A neutral aluminum-site vacancy (V_Al) (site 1 of 2) in Sc₁₂TiAl₃ in P4/mmm, #123 (32 atoms per supercell, pure elements as reference) was studied in PBEsol, where its E_f equals 3.54 eV.